DFT results

thortveitite-type indium disilicate, zinc substituting for indium (Zn_In), substitution level 1/6 | PBEsol (remark: doubtful: the moment doesn't fit the electron count, so bands are partly filled on this k-mesh) | net spin magnetic moment per cell: 0.867 μ_B | highest spin magnetic moment among all atomic sites: 0.109 μ_B
AgCu2MnSe4 in I-42m, Pb substituting for Ag, 1 in 4 | HISS | net spin magnetic moment per cell: 10.5 μ_B | highest spin magnetic moment among all atomic sites: 4.065 μ_B